{"formula": "2H-MoSe₂", "case": "aluminum dopant on a molybdenum site", "xc": "r2SCAN+rVV10", "remark": "the spin is unsure", "local moment on the Al atom (charge -2, in its PAW sphere) [μB]": 0.00}